With r2SCAN+rVV10, we obtain for PdCoO2 (01-15) [R-3m] on an IrO2 (110) [P4_2/mnm] substrate an interface separation energy of 2.10 J/m2, a shortest nearest-neighbour distance across the interface of 1.96 angstrom and a Φ(PdCoO2) − Φ(IrO2) of -1.79 eV.
With r2SCAN+rVV10, we obtain for Nb3Sn (100) [Pm-3n] on a Nb4AlC3 (0001) [P6_3/mmc] substrate an interface separation energy of 4.13 J/m2, a shortest nearest-neighbour distance across the interface of 2.44 angstrom and a Φ(Nb3Sn) − Φ(Nb4AlC3) of -0.60 eV.